compound & space group & theory & result \\
\hline
Au4Al5Ga3 & P-43m & r²SCAN & D$_{calc}$ 8.605 g/cc; mean distance to the closest neighbouring atom 2.598 Å; a-axis lattice constant 6.022 Å; average distance d$_{avg}$ from Al to the 4 nearest atoms 2.602 Å; average distance d$_{avg}$ from Ga to the 4 nearest atoms 2.617 Å \\
BiSbTe$_{2}$S & Cm, No. 8 & PBE+D3(BJ) & D$_{calc}$ 6.789 g/cc; mean distance to the closest neighbouring atom 2.922 Å; a-axis lattice constant 20.14 Å; unit-cell parameter b 4.197 Å; lattice parameter c 7.203 Å; β (conventional cell) 96.62 ° \\